| Crystal | System | Theory | Remark | Result |
|---|---|---|---|---|
| gaseous SiI2⁻ | doublet, anion of: diiodosilylene | ωB97X-D3(BJ) | - | Si(center)–I(ligand) distance 2.578 Å; I–Si–I valence angle 98 ° |
| pre-reaction complex of the gas-phase reaction HfI₄ + SiH(NH₂)₃ → HfHI₃ + SiI(NH₂)₃ | singlet; second reactant: a molecular model of a hydride on nitride; surface modeled: silicon nitride | ωB97X-D3(BJ) | - | Si-I bond distance (bond that forms during the reaction) 3.58 Å; MBO(Si–I) for the bond formed during the reaction 0.03 |
| reactant complex of the gas-phase ligand exchange CuI + SiH3N(CH3)2 → Cu(N(CH3)2) + SiH3I | in the singlet electronic state | ωB97X-D3(BJ) | - | Si-I bond distance (bond that forms during the reaction) 4.94 Å; MBO(Si–I) for the bond formed during the reaction 0.00 |
| the transition state of the gas-phase abstraction SiH2I2 + H → SiH2I + HI | doublet path | ωB97X-D3(BJ) | - | bond-breaking Si···I distance 2.58 Å; Mayer bond order for the Si-I bond being cleaved 0.84; H···I separation in the nascent bond 1.86 Å; Mayer bond order (MBO) of the H–I bond being formed 0.55 |
| gas-phase ligand-exchange reaction SiHCl₃ + AlI₃ → SiCl₃I + AlHI₂ | - | ωB97X-D3(BJ) | - | interatomic distance R(Si-I) of the newly created bond in the first product 2.39 Å; Mayer's bond order for the new silicon-iodine bond in the first-listed product 1.24; Hirshfeld atomic charge of silicon in product 1 0.29 e; Al-H bond length in the second product (bond formed by the reaction) 1.57 Å; Mayer bond order of the second product's new aluminum–hydrogen bond 0.96; Hirshfeld charge of the aluminum atom in the second product 0.41 e |
| the transition state of the gas-phase reaction HfI4 + cyclo[NHSiH2NHSiH2] → Hf(NHSiH2NHSiH2I)I3 | singlet path; second reactant: a molecular model of a silazane ring of two Si; surface modeled: silicon nitride | ωB97X-D3(BJ) | - | Si···I separation in the nascent bond 2.79 Å; Mayer bond order (MBO) of the Si–I bond being formed 0.53 |
| transition state for the gas-phase ligand-exchange reaction NbI₅ + SiH₂Cl₂ → NbClI₄ + SiH₂ClI | on the singlet potential energy surface | ωB97X-D3(BJ) | - | Si···I separation in the nascent bond 2.72 Å; Mayer bond order (MBO) of the Si–I bond being formed 0.64 |
| gas-phase ligand-exchange reaction SiH₂Cl₂ + AlI₃ → SiHCl₂I + AlHI₂ | - | ωB97X-D3(BJ) | - | interatomic distance R(Si-I) of the newly created bond in the first product 2.40 Å; Mayer's bond order for the new silicon-iodine bond in the first-listed product 1.21; Hirshfeld atomic charge of silicon in product 1 0.30 e; Al-H bond length in the second product (bond formed by the reaction) 1.57 Å; Mayer bond order of the second product's new aluminum–hydrogen bond 0.96; Hirshfeld charge of the aluminum atom in the second product 0.41 e |
| transition state for the gas-phase silylation reaction SiH₂I₂ + Si₂H₆ → SiH₃SiH₂I + SiH₃I | on the singlet potential energy surface | ωB97X-D3(BJ) | - | Si···I separation in the nascent bond 2.91 Å; Mayer bond order (MBO) of the Si–I bond being formed 0.42 |
| pre-reaction complex of the gas-phase reaction HfI₄ + Si(OH)(OSiH₃)₃ → Hf(OH)I₃ + SiI(OSiH₃)₃ | singlet; second reactant: a molecular model of a lone silanol; surface modeled: silica | ωB97X-D3(BJ) | - | Si-I bond distance (bond that forms during the reaction) 3.73 Å; MBO(Si–I) for the bond formed during the reaction 0.00 |
| gaseous SiI2 | - | PBE0-D3(BJ) | - | d(Si-I), centre to ligand 2.475 Å; central Si atomic charge from intrinsic atomic orbitals 0.24 e; QTAIM charge on the central Si 1.05 e |
| the gas-phase ligand exchange SiH2I2 + Al(CH3)3 → SiH2ICH3 + Al(CH3)2I | - | ωB97X-D3(BJ) | - | d(Si-I) for the reacting bond of reactant 1 2.41 Å; Mayer bond order of the first reactant's reacting silicon–iodine bond 1.18; q(Si) (Hirshfeld, reactant 1) 0.24 e; length of the reacting Al–C bond in the second reactant 1.96 Å; MBO of the reacting Al–C bond in reactant 2 1.05; Hirshfeld charge of the aluminum atom in the second reactant 0.59 e |
| transition state for the gas-phase ligand-exchange reaction SiH₂I₂ + Zn(C₂H₅)₂ → SiH₂ICH₂CH₃ + Zn(C₂H₅)I | on the singlet potential energy surface | ωB97X-D3(BJ) | - | bond-breaking Si···I distance 2.50 Å; Mayer bond order for the Si-I bond being cleaved 0.95; bond-breaking Zn···C distance 2.10 Å; Mayer bond order for the Zn-C bond being cleaved 0.58; Si···C separation in the nascent bond 2.39 Å; Mayer bond order (MBO) of the Si–C bond being formed 0.44 |
| transition state for HfI₄ + Si(NH₂)(OSiH₃)₃ → Hf(NH₂)I₃ + SiI(OSiH₃)₃ in the gas phase | singlet path; second reactant: a molecular model of an amino group on oxide; surface modeled: silicon oxynitride | ωB97X-D3(BJ) | another of the model's groups binds in the highest saddle, which may lie too low | Si···I separation in the nascent bond 3.27 Å; Mayer bond order (MBO) of the Si–I bond being formed 0.25 |
| transition state for the gas-phase ligand-exchange reaction SiH₂I₂ + AlH₃ → SiH₃I + AlH₂I | on the singlet potential energy surface | ωB97X-D3(BJ) | - | bond-breaking Si···I distance 2.62 Å; Mayer bond order for the Si-I bond being cleaved 0.78; bond-breaking Al···H distance 1.66 Å; Mayer bond order for the Al-H bond being cleaved 0.47; Si···H separation in the nascent bond 1.71 Å; Mayer bond order (MBO) of the Si–H bond being formed 0.43 |
| the reactant complex of the gas-phase ligand exchange MoI4 + SiH2Cl2 → MoClI3 + SiH2ClI | triplet | ωB97X-D3(BJ) | - | Si-I bond distance (bond that forms during the reaction) 3.93 Å; MBO(Si–I) for the bond formed during the reaction 0.00 |
| gaseous SiI4 | - | PBE0-D3(BJ) | - | d(Si-I), centre to ligand 2.431 Å; central Si atomic charge from intrinsic atomic orbitals 0.43 e; QTAIM charge on the central Si 2.06 e |